Simulation summary

Calculations on the recoil ejection of Mg from the surface of initially bare MgO(100), then modified (O replaced by 2 F: 2.8 per nm²) (kick along the outward normal to the Mg atom, which has 4 Mg-F bonds to the surface and is outermost, 1.41 nm² cell at 0 K, one trajectory after a recoil of 16.22 eV) with r2SCAN molecular dynamics yield a perpendicular kinetic energy E⊥ of Mg at 4.79 fs of 15.49 eV, a perpendicular kinetic energy E⊥ of Mg at 9.8 fs of 13.13 eV, a perpendicular kinetic energy E⊥ of Mg at 14.41 fs of 10.33 eV, a perpendicular kinetic energy E⊥ of Mg at 20.87 fs of 6.99 eV, a perpendicular kinetic energy E⊥ of Mg at 28.7 fs of 4.94 eV and a perpendicular kinetic energy E⊥ of Mg at 36.25 fs of 3.86 eV.